First-principles data

tetragonal CsKTeBr4I2 (I-4m2) by HSE (remark: doubtful: the cell and its end members may not have kept one structure) → ΔE_mix vs. I4/mmm Cs2TeBr4I2 and I4/mmm K2TeBr4I2 2.361 meV/atom